Computed values

Q: What does r2SCAN give for Fe2Pd6Au in Fmmm (spins alternating (100) planes)?
A: The near-Fermi-level density of states (DOS, window half-width ≈ 0.4 eV) is 0.731 states/eV per atom and the max. atomic spin moment m_s is 3.432 μ_B.

Q: What does HSE06 give for Zn4S2SeTe in #156?
A: The theoretical energy gap is 1.40 eV.